Calculated properties

rhombohedral RhMo(OH)₆ (space group R3, rhombohedral) | r2SCAN+U+rVV10 | average volume per atom: 8 A^3/atom
YbHgSn (space group P63mc) | r²SCAN | average volume per atom: 26 A^3/atom
orthorhombic Hf₃CoB₃ (space group Cmcm, orthorhombic) | r²SCAN | average volume per atom: 12 A^3/atom
orthorhombic Al₃CrO₆ (space group Cmc2₁, orthorhombic) | r2SCAN+U | average volume per atom: 9 A^3/atom